Calculated properties

Calculations on the (110) intermetallic Ti₈Ta surface (I4/mmm, #139) (12.2 Å film) with DFT-PBEsol yield a vacuum work function of 4.3 eV. Calculations on the (100) surface of V3Co7 (C2/m) (18.6 Å film) with DFT-r2SCAN (remark: doubtful: the cells may be in different spin or electronic states, so their differences needn't come from the stated change) yield a vacuum work function of 4.0 eV. Calculations on As(O) in a sheet of germanium monoxide (GeO) (12.5% As) with DFT-PBEsol (remark: doubtful) yield a vacuum work function of 4.7 eV. With DFT-PBEsol, we obtain for Ta(Mo) in a sheet of molybdenum ditelluride (MoTe₂) (1 in 12) a vacuum work function of 5.0 eV. With DFT-HSE06, we obtain for the (100) ordered Ta₀.₅Nb₀.₅C surface (P4/nmm, #129) (6.3 Å film) a vacuum work function of 4.1 eV. Calculations on the (001) surface of SrAg2AlSe4 (I222) (7.8 Å film) with DFT-r2SCAN yield a vacuum work function of 6.0 eV. With DFT (LDA), we obtain for the (11-20) CGeSi₆ surface (R3m, #160) (9.2 Å film) a vacuum work function of 5.1 eV. Calculations on the (110) surface of Ca2In2Bi3 (C2/m) (8.7 Å film) with EV93 yield a vacuum work function of 3.3 eV. With DFT-r2SCAN, we obtain for the (010) intermetallic RuNi₅ surface (Pmmn, #59) (11.2 Å film) a vacuum work function of 4.5 eV. Calculations on the (100) Co₂GePSr surface (I4mm, #107) (7.5 Å film) with DFT-PBEsol yield a vacuum work function of 3.6 eV. Calculations on the (10-10) intermetallic Ni₂AuCuSn₄ surface (P-3m1, #164) (3.5 Å film) with DFT-HSE06 yield a vacuum work function of 4.4 eV. Calculations on a slab model of the (100) surface of Bi₂Nb₄Si (about 10 Å thick (on the ordered crystal's own axes)) with SOGGA yield a vacuum work function of 4.2 eV.